We ran r²SCAN on In$_2$MgCu$_2$S$_5$ (#8) (absolute temperature 300 K) and found that its lattice thermal conductivity within one 100 nm grain (a) is 2.1 W/(m K), its lattice thermal conductivity within one 100 nm grain (b) is 3.4 W/(m K) and its lattice thermal conductivity within one 100 nm grain (c) is 2.1 W/(m K).
We ran r²SCAN on Tl2Zr3OF12 (R-3m) (at 300 K) and found that its lattice thermal conductivity within one 100 nm grain (a) is 0.98 W/(m K), its lattice thermal conductivity within one 100 nm grain (b) is 0.98 W/(m K) and its lattice thermal conductivity within one 100 nm grain (c) is 0.49 W/(m K).
When orthorhombic magnesium metasilicate perovskite (absolute temperature 300 K) is calculated with r²SCAN, the lattice thermal conductivity within one 100 nm grain (a) is 9.9 W/(m K), the lattice thermal conductivity within one 100 nm grain (b) is 10 W/(m K) and the lattice thermal conductivity within one 100 nm grain (c) is 10 W/(m K).
We ran r²SCAN+rVV10 on manganese phosphorus triselenide (MnPSe$_3$) (#12) (absolute temperature 600 K) and found that its lattice thermal conductivity within one 100 nm grain (a) is 1.8 W/(m K), its lattice thermal conductivity within one 100 nm grain (b) is 1.8 W/(m K) and its lattice thermal conductivity within one 100 nm grain (c) is 0.56 W/(m K).
We ran r²SCAN on RhCuCa$_3$O$_6$ (#15) (absolute temperature 600 K) and found that its lattice thermal conductivity within one 100 nm grain (a) is 2.1 W/(m K), its lattice thermal conductivity within one 100 nm grain (b) is 1.4 W/(m K) and its lattice thermal conductivity within one 100 nm grain (c) is 2.3 W/(m K).
We ran r²SCAN on K3LiIrO4 (C2/c) (at 300 K) and found that its lattice thermal conductivity within one 100 nm grain (a) is 1.8 W/(m K), its lattice thermal conductivity within one 100 nm grain (b) is 0.90 W/(m K) and its lattice thermal conductivity within one 100 nm grain (c) is 1.3 W/(m K).
When ZrLa$_2$SrO$_6$ (#146) (absolute temperature 600 K) is calculated with r²SCAN, the lattice thermal conductivity within one 100 nm grain (a) is 2.1 W/(m K), the lattice thermal conductivity within one 100 nm grain (b) is 2.1 W/(m K) and the lattice thermal conductivity within one 100 nm grain (c) is 1.5 W/(m K).
We ran r²SCAN on Ba5Zn2(BO3)4F2 (C2/c) (at 300 K) and found that its lattice thermal conductivity within one 100 nm grain (a) is 1.1 W/(m K), its lattice thermal conductivity within one 100 nm grain (b) is 0.86 W/(m K) and its lattice thermal conductivity within one 100 nm grain (c) is 0.90 W/(m K).